rhombohedral ordered AlP<sub>0.8</sub>As<sub>0.2</sub> (space group R3m, No. 160) by GGA-PBEsol => static dielectric constant 10.7
Cs2Na2ZrS3Se (space group P1) by GGA-PBEsol => static dielectric constant 6.4
K4Pd2S3O3 (space group Cm) by GGA-PBEsol (remark: doubtful) => static dielectric constant 15.1
MgZn4Se5 (space group I-4m2), on the lattice of MgZn4S5 by r²SCAN => static dielectric constant 7.6
Cu2HfBr6 (space group R-3) by r²SCAN => static dielectric constant 8.3
tetragonal ordered In<sub>0.4</sub>Al<sub>0.6</sub>P<sub>0.2</sub>As<sub>0.8</sub> (space group I-4m2, No. 119), pressurized to 4 GPa by GGA-PBEsol (remark: doubtful) => static dielectric constant 12.6
cubic RhAsSe (space group P2<sub>1</sub>3, No. 198), pressurized to 20 GPa by r²SCAN => static dielectric constant 20.6
trigonal SrCa<sub>2</sub>O<sub>3</sub> (space group P-3m1, No. 164), pressurized to 3 GPa by LDA => static dielectric constant 15.3
monoclinic CsAgO<sub>2</sub> (space group C2/c, No. 15) by r2SCAN+D3(BJ) => static dielectric constant 6.6
MgSnP2 (space group I-42d), +2.4% uniaxial strain along [110] by GGA-PBEsol (remark: doubtful) => static dielectric constant 12.2
Li4OCl2 (space group I4/mmm) by r2SCAN+D3(BJ)-ATM => static dielectric constant 15.3
SnSi3Ge2N8 (space group Pm) by r²SCAN => static dielectric constant 10.0